First-principles data

formula  space group  functional  remark  result  measured
CHfOPb  P3m1, no. 156  rev-vdW-DF2  doubtful  lattice constant a 3.671 Å; lattice constant c 6.358 Å  -
tungsten mononitride  P6_3mc, no. 186  DFT (PBEsol)  -  lattice constant a 2.887 Å; lattice constant c 6.409 Å; density 14.20 g/cm³; mean distance to the nearest neighbour 1.989 Å  WN (phase not stated): density = 15.94 g/cm³